Calculated properties

Q: What does r2SCAN-L give for C13P2 (#166) (remark: doubtful: it includes the strain energy of another functional's geometry)?
A: The E_form is 0.76 eV per atom.